compound  symmetry  case  method  result
CoMn2SiO4  No. 8  -  r²SCAN+U  elastic constant C44 23.7 GPa; elastic constant C55 48.1 GPa; elastic constant C66 43.4 GPa; elastic constant C15 -5.5 GPa; elastic constant C25 -2.9 GPa; elastic constant C35 5.5 GPa
CrMn4Al3  No. 123  -  DFT (r2SCAN)  shortest Cr–Mn distance 2.59 Å; shortest Mn–Al distance 2.64 Å
LaMgPd4Sb2  No. 166  Sb-121 Moessbauer spectrometry  DFT (r2SCAN)  δ(Sb) relative to InSb 1.85 mm/s; eQV_zz(Sb) 1.25 mm/s; EFG Vzz (Sb) -2.86 ×10²¹ V/m²; η of the EFG at Sb 0.00
La8PTe4S3  No. 166  -  r²SCAN+rVV10  wavelength of the dip in reflectivity 590 nm; minimum reflectance of the dip 12 %
LaSc2Ge4  No. 71  -  DFT (r2SCAN)  modulus of elasticity in shear 39.9 GPa; Young's modulus E 102 GPa; Poisson ratio (ν) 0.28; mass density 5.71 g/cc; B 77.5 GPa; A^U 0.63
BaPaBr6  No. 12  -  r²SCAN+rVV10  mean atomic volume 38 Å³ per atom
Rb3K3Te4S2  No. 189  -  r²SCAN+rVV10  Rb 4p orbital occupancy per atom 6.0; occupied Rb 4p band center relative to the valence band maximum -10.95 eV; K 3p orbital occupancy per atom 6.0; occupied K 3p band center relative to the valence band maximum -14.22 eV; Te 5s orbital occupancy per atom 1.8; occupied Te 5s band center relative to the valence band maximum -10.22 eV
Cu3Au2Al2  No. 12  -  DFT (r2SCAN)  width of the hyperbolic region 0.00 eV; average imaginary part of the interband relative permittivity (800–2500 nm) 38